Simulation summary

According to scalar-relativistic PBE0, a free pair of neutral fluorine and gold atoms (lowest electronic state found, classical scattering by the repulsive part of the potential, by centre-of-mass energy) (remark: not checked against measurements) has an elastic momentum-transfer cross section Qm at 100 eV of 3.20 Å², an elastic momentum-transfer cross section Qm at 300 eV of 1.98 Å², an elastic momentum-transfer cross section Qm at 1000 eV of 1.04 Å² and an elastic momentum-transfer cross section Qm at 3000 eV of 0.510 Å².
At the hybrid DFT (HSE06) level, ScCu2Si2 (I4/mmm) (r2SCAN structure) shows an average Fermi velocity of 9.25 ×10⁵ m/s.
According to PBEsol ΔSCF on r2SCAN+rVV10 geometries, an N atom (in C8H24N4Ta; bonded to 2 C and Ta, and to Si of the surface) of reacted Ta(NMe2)5 (split into C6H18N3Ta (on Si) and 2 × C2H6N (on Si)) on pristine p(2×2)-reconstructed Si(100) with buckled dimers (coverage 0.85 per nm²) (remark: its lab check passed, but had no case like this; other products may be lower) has a N 1s BE (vs. E_vac of the adsorbate-free surface, one-point calibration to experiment) of 404.13 eV.
According to ωB97M(2) with measured sublimation enthalpies and rev-vdW-DF2's formation energy of the solid, the reaction 1/2 [Cu(Me-amd)]2(g) + [AlI3]2(g) + 5/2 H2(g) → CuAl2(s) + CH3CHNCH3(g) + HCN(g) + 6 HI(g) (Me-amd: N,N'-dimethylacetamidinate) (remark: the same calculation in ωB97M-V missed its lab check) has an enthalpy change of the reaction at 298 K of 7.66 eV.